DFT results

According to r2SCAN+SOC, tungsten in Cccm has a theoretical bandgap of 0.00 eV. In experiments on W (Im-3m), the band gap is 0 eV (a metal, no gap).

According to hybrid DFT (HSE06), FINa in I4/mmm has a ΔH_f of -1.69 eV/atom.

At the HISS+SOC level, C4H9Cl2F3O3PTeSb in P21/c shows a theoretical bandgap of 4.24 eV.

According to DFT (r2SCAN), GeLu2Se in R-3m has a cell volume per atom of 23.3 A^3/atom.

At the rVV10 level, C28H26Sn2 in P-1 shows a theoretical smallest valence-to-conduction band gap at the same k-point of 0.793 eV.

At the DFT (r2SCAN) level, Ta5W2 in R-3m shows a cell volume per atom of 17.3 A^3/atom.

At the DFT (r2SCAN) level, Au3La4Pb in Pmm2 shows a Debye temperature from elastic constants of 138.7 K.

At the hybrid DFT (HSE06) level, AlLaSe2 in Cm (under an applied pressure of 3 GPa) shows a cell volume per atom of 23.6 A^3/atom.

According to MACE-MPA-0 (machine-learned potential), Cs2IrO6Rb in Fm-3m has a ΔH_f of -1.17 eV/atom.

According to HSE06+D3(BJ), 1T-silicon ditelluride in P-3m1 (-2.4% uniaxial deformation along [1-100]) (remark: doubtful: the k-mesh, or the interpolation on it, may be too coarse) has a N(E) within ~0.2 eV of E_F of 0.313 states/eV per atom.

According to HSE06+D3(BJ), Hf3Te2 in I4/mmm (+2.25% uniaxial strain along [100]) has a N(E) within ~0.2 eV of E_F of 0.301 states/eV per atom.

According to HSE12s, GaPtV in Cmcm (-1.5% uniaxial deformation along [010]) has a net spin moment of 0.00 μ_B/atom.